First-principles data

formula  space group  functional  remark  net spin moment [μB per atom]
Sr₂YF₇  Cm  r2SCAN meta-GGA  -  0.00
MgTaSbO6  Cmmm  r2SCAN+rVV10  -  0.00
Mg₃TiO₅  C2/c  r2SCAN meta-GGA  -  0.00
ScWP2  P3  r2SCAN+rVV10  -  0.00
FeSeF7  C2  r2SCAN+U+rVV10  -  0.00
FePO₄  P-1  r2SCAN+U  -  0.00
MoMn₂C  C222₁  r2SCAN meta-GGA  -  1.30
Mo₂Mn₄Zn₅Al₂B₂  Cmmm  r2SCAN meta-GGA  -  0.00
Mg₂Sc₂O₅  C2/m  r2SCAN meta-GGA  -  0.00
Hf₅Fe₂Cu  P4/mmm  r2SCAN meta-GGA  -  0.00
NiSb₃O₆  Cmmm  r2SCAN+U+rVV10  -  0.00
Ga3VO6  C2/m  r2SCAN+U  the magnetic order is undecided  0.20
Ru₃Ge₂  P2₁/m  r2SCAN meta-GGA  -  0.00
ZnInTe  P-3m1  r2SCAN+rVV10  -  0.00
InGaGe₂Te  Imma  r2SCAN+rVV10  -  0.00
Ge₂TaO₆  P2₁/c  r2SCAN meta-GGA  -  0.00